Simulation summary

Crystal; Space group; Case; Functional; Remark; Defect formation enthalpy ΔH_f [eV]
AsSSe₂Tl₃; Cm; neutral S antisite on the Se site (S_Se), supercell size: 28 atoms, reference: pure elements; GGA-PBEsol; doubtful: it includes the strain energy of another functional's geometry; -0.07
ordered In₀.₇₅Ga₀.₂₅P₀.₁₂₅As₀.₈₇₅; Pm; neutral As antisite on the In site (As_In) (site 4 of 6), supercell size: 32 atoms, reference: pure elements; GGA-PBEsol; -; 1.69
Ru2Pt; Immm; neutral Ru vacancy, 27-atom cell, Pt-rich; GGA-PBE; -; 2.42
MgInAlO4; Imma; neutral In vacancy, 28-atom cell, from the pure elements; GGA-PBEsol; -; 8.08